Computed values

According to rVV10, ordered Hf$_{0.5}$Zr$_{0.5}$S$_2$ in #10 (-3% uniaxial strain along [010]) has a frequency of the lowest Γ-point optical mode (negative values denote imaginary frequencies) of 20.66 cm^-1.
At the SevenNet-0 (machine-learned potential) level, MgSrPdAg intermetallic in #160 shows a frequency of the lowest Γ-point optical mode (negative values denote imaginary frequencies) of 73.49 cm^-1.